{"formula": "La2Ag2Al3", "sg": "C2/m", "case": "Si substituting for Al (5-fold site), 1 in 12", "xc": "r2SCAN meta-GGA", "density of electronic states g(E) within roughly 0.4 eV on either side of the Fermi level [states/eV per atom]": 0.563}
{"formula": "GdF3", "sg": "Pnma", "case": "(010) surface, 7.0 Å film", "xc": "DFT (PBEsol)", "⟨d_NN⟩ [Å]": 2.281, "separation of the film's two opposite outermost atomic planes [Å]": 6.018, "separation of the closest pair of atoms [Å]": 2.250}
{"formula": "GaAl3Pd2Pt2Zr4", "sg": "No. 44", "xc": "DFT (PBEsol)", "computed energy band gap [eV]": 0.00}
{"formula": "Al2Cu4TiSc", "sg": "No. 123", "case": "neutral vacant scandium site, 32-site supercell", "xc": "r2SCAN meta-GGA", "average outward displacement of the defect's nearest neighbors [Å]": -0.111, "max. displacement of host atoms [Å]": 0.192}